Computed values

We ran r²SCAN+rVV10 on a film of cubic Ca (100) on tetragonal CuPN<sub>2</sub> (101) and found that its shortest interatomic distance across the interface is 2.24 Å and its interface dipole is -1.85 eV.

We ran r²SCAN+rVV10 on a film of tetragonal ZrO<sub>2</sub> (001) on triclinic HfZrO<sub>4</sub> (001) [baddeleyite (001)] and found that its interface separation energy is 3.51 J/m², its shortest interatomic distance across the interface is 2.13 Å and its interface dipole is -0.113 eV.

We ran r²SCAN on amorphous Al<sub>2</sub>O<sub>3</sub> covered by HfIn (remark: a learned potential made the glass) and found that its vacuum WF of the gate electrode with the dielectric removed is 3.95 eV and its unrelaxed work of adhesion is 1.07 J/m².

When In0.25Al0.375Ga0.375As/In0.4375Ga0.5625As0.5625P0.4375 on InP(110) is calculated with HSE06 with spin–orbit coupling, the E<sub>c</sub>(In<sub>0.4375</sub>Ga<sub>0.5625</sub>As<sub>0.5625</sub>P<sub>0.4375</sub>) - E<sub>c</sub>(In<sub>0.25</sub>Al<sub>0.375</sub>Ga<sub>0.375</sub>As) is -0.242 eV, the E<sub>v</sub>(In<sub>0.25</sub>Al<sub>0.375</sub>Ga<sub>0.375</sub>As) - E<sub>v</sub>(In<sub>0.4375</sub>Ga<sub>0.5625</sub>As<sub>0.5625</sub>P<sub>0.4375</sub>) is -0.0190 eV, the calculated bandgap of In<sub>0.25</sub>Al<sub>0.375</sub>Ga<sub>0.375</sub>As is 1.11 eV and the calculated bandgap of In<sub>0.4375</sub>Ga<sub>0.5625</sub>As<sub>0.5625</sub>P<sub>0.4375</sub> is 0.844 eV.

We ran r²SCAN+rVV10 with HSE06 band edges on the orthorhombic KAs (001)/tetragonal CuGaS<sub>2</sub> (110) heterojunction and found that its E<sub>v</sub>(KAs) - E<sub>v</sub>(CuGaS<sub>2</sub>) is 1.87 eV and its E<sub>c</sub>(KAs) - E<sub>c</sub>(CuGaS<sub>2</sub>) is 1.03 eV.

When a bilayer with WS<sub>2</sub> on top of PtTeS is calculated with HSE06 with r²SCAN's spin-orbit shift, the calculated bandgap of PtTeS is 1.23 eV and the calculated bandgap of WS<sub>2</sub> is 2.04 eV.

We ran r²SCAN+rVV10 on a rhombohedral LiCoO2(10-14)/trigonal MgBr2(0001) junction and found that its interface separation energy is 0.283 J/m², its shortest interatomic distance across the interface is 3.13 Å and its interface dipole is 0.247 eV.

When a film of tetragonal Pt<sub>2</sub>Si (112) on tetragonal ZnGeAs<sub>2</sub> (110) is calculated with r²SCAN+rVV10 (remark: this method failed a lab check: work of separation), the interface separation energy is 1.81 J/m².

When β-Al0.25Ga1.75O3/β-Al1.5In0.5O3 on β-Ga2O3(001) is calculated with a dielectric-dependent hybrid with spin–orbit coupling, the E<sub>c</sub>(β-Al<sub>1.5</sub>In<sub>0.5</sub>O<sub>3</sub>) - E<sub>c</sub>(β-Al<sub>0.25</sub>Ga<sub>1.75</sub>O<sub>3</sub>) is 0.585 eV, the calculated bandgap of β-Al<sub>0.25</sub>Ga<sub>1.75</sub>O<sub>3</sub> is 5.23 eV and the calculated bandgap of β-Al<sub>1.5</sub>In<sub>0.5</sub>O<sub>3</sub> is 6.11 eV.

We ran r²SCAN+rVV10 on a film of orthorhombic ZrSi (010) on rhombohedral CuRhO<sub>2</sub> (01-12) and found that its shortest interatomic distance across the interface is 1.73 Å and its interface dipole is -0.153 eV.

We ran r²SCAN+rVV10 on a film of tetragonal MoO<sub>2</sub> (100) on rhombohedral KPrTe<sub>2</sub> (10-14) (remark: this method failed a lab check: work of separation) and found that its interface separation energy is 0.838 J/m².

We ran r²SCAN+rVV10 with HSE06 band edges on a VN (100) contact to 1L PbI<sub>2</sub> (remark: this method failed a lab check: a barrier's change between two contacts, against spectra) and found that its p-type Schottky barrier is 2.90 eV.

When ordered CdTe<sub>0.5</sub>Se<sub>0.5</sub> [No. 115] is calculated with r²SCAN+rVV10, the density ρ is 5.71 g/cm³, the energy relative to competing phases is 15 meV atom⁻¹ and the E<sub>coh</sub> per atom is 2.57 eV atom⁻¹.

When a film of cubic HoNiSb (100) on cubic BaSnO<sub>3</sub> (100) is calculated with r²SCAN+rVV10, the interface separation energy is 1.96 J/m², the shortest interatomic distance across the interface is 1.89 Å and the interface dipole is 0.504 eV.

We ran r²SCAN+rVV10 with HSE06 band edges on rhombohedral Al<sub>2</sub>O<sub>3</sub> (0001) with a cubic Nb (111) overlayer (remark: this method failed a lab check: a barrier's change between two metals on one substrate) and found that its n-type Schottky barrier is 3.77 eV and its p-type Schottky barrier is 4.43 eV.

We ran r²SCAN on a NbB<sub>2</sub>/InAs (110) Schottky junction and found that its interfacial energy is 1.47 J/m².

When P63/mmc Ti2AlC(0001) on P21/c Mg3P2O8(011) is calculated with r²SCAN+rVV10 (remark: this method failed a lab check: work of separation), the interface separation energy is 1.22 J/m².

We ran r²SCAN+rVV10 with HSE06 band edges on the cubic ZnS (100)/orthorhombic KNbO<sub>3</sub> (010) heterojunction and found that its E<sub>v</sub>(ZnS) - E<sub>v</sub>(KNbO<sub>3</sub>) is 1.41 eV and its E<sub>c</sub>(ZnS) - E<sub>c</sub>(KNbO<sub>3</sub>) is 1.52 eV.

We ran r²SCAN with HSE06 band edges on amorphous SiO<sub>2</sub> covered by CoIr (remark: a learned potential made the glass; doubtful) and found that its p-type Schottky barrier is 4.46 eV.

We ran r²SCAN+rVV10 on a film of orthorhombic SrSnO<sub>3</sub> (101) on cubic SrTiO<sub>3</sub> (100), coincidence cell 3 and found that its interface separation energy is 2.98 J/m², its shortest interatomic distance across the interface is 1.95 Å and its interface dipole is -2.63 eV.

We ran r²SCAN+rVV10 with HSE06 band edges on P4/mmm TiAl(110) on P63/mmc YSF(10-10) (remark: this method failed a lab check: a barrier's change between two metals on one substrate) and found that its n-type Schottky barrier is 0.320 eV and its p-type Schottky barrier is 3.21 eV.

When a film of monoclinic NbAs<sub>2</sub> (10-1) on hexagonal CdSe (10-10) is calculated with r²SCAN+rVV10 (remark: this method failed a lab check: work of separation), the interface separation energy is 0.460 J/m².

When the MoN (0001)/Sb (0001) interface is calculated with r²SCAN+rVV10, the work of interfacial separation per unit area is 0.820 J/m², the work of adhesion (capped at twice the metal surface energy) is 0.601 J/m², the angle of contact is 0 deg and the interfacial separation is 1.60 Å.

When a film of cubic LaAlO<sub>3</sub> (110) on tetragonal SnO<sub>2</sub> (100) is calculated with r²SCAN+rVV10, the interface separation energy is 2.00 J/m², the shortest interatomic distance across the interface is 1.84 Å and the interface dipole is -1.10 eV.